compound  space group  functional  result
LaCuZnP2  P3m1  r²SCAN  density 5.66 g/cm³; energy above competing phases -32 meV/atom; cohesive energy 4.13 eV/atom
orthorhombic Na3Cu3P2  Cmcm  r²SCAN+rVV10  density 3.61 g/cm³; energy above competing phases 46 meV/atom; cohesive energy 3.20 eV/atom; states at Fermi level 0.03 per eV per atom
InGeP  P3m1  r²SCAN  density 4.86 g/cm³; energy above competing phases 35 meV/atom; cohesive energy 3.44 eV/atom
LiSc2Cu3P4  P3m1  r²SCAN+rVV10  density 4.41 g/cm³; energy above competing phases 47 meV/atom; cohesive energy 4.49 eV/atom; states at Fermi level 0.39 per eV per atom